DFT results

Formula & Symmetry & Theory & Volume [Å³ per atom] \\
\hline
HgGa2Te2S2 & C2, #5 & r2SCAN+rVV10 & 27.2 \\
FeRh2Cu2 & R-3m & r²SCAN & 12.8 \\
VPd12Te3 & P4/mmm & r²SCAN & 16.3 \\
Ca3CoC4 & C2/m, #12 & r²SCAN & 15.3 \\
Mg2Ni2PtZn5 & P4/mbm & r²SCAN & 14.3 \\
Dy3CuSnS7 & P63 & r²SCAN & 21.2 \\
ScZrAl2 & Pmma, #51 & r²SCAN & 19.3 \\
Mg3PuN4 & P2/c & r²SCAN & 11.3 \\
ScTa4Mn5 & P4/mmm, #123 & r²SCAN & 15.3 \\
Zr3NiPtAuAl3 & P-6, #174 & r²SCAN & 17.4 \\
HfZrRhIr & F-43m, #216 & r²SCAN & 17.5 \\
EuPtCd & Pnma & r²SCAN & 23.1 \\
CsGaMo2O8 & P-3m1, #164 & r²SCAN & 18.6 \\
C15H14O2S & P-1, #2 & r2SCAN+rVV10 & 9.3 \\
CrXeF6 & P21/c, #14 & r2SCAN+U+rVV10 & 16.3 \\
Y2FePt4Si3 & P-4m2, #115 & r²SCAN & 17.2 \\
Mg6Co2In & Immm & r²SCAN & 19.2 \\
ordered Rb1.5K0.5MgSn & Pm, #6 & r²SCAN & 42.3 \\
Ta2Pd6Pt & C2/m, #12 & r²SCAN & 15.4 \\
MgPd2PtB & P4/mmm & r²SCAN & 14.4 \\
Ca11SnSb9 & Iba2, #45 & r2SCAN+rVV10 & 29.6 \\
Ti2Ru & Cmcm, #63 & r²SCAN & 15.2 \\
Sr3Mg8Zn & R3m, #160 & r²SCAN & 29.1 \\
BaRh2InGa & P4/nmm, #129 & r²SCAN & 21.6 \\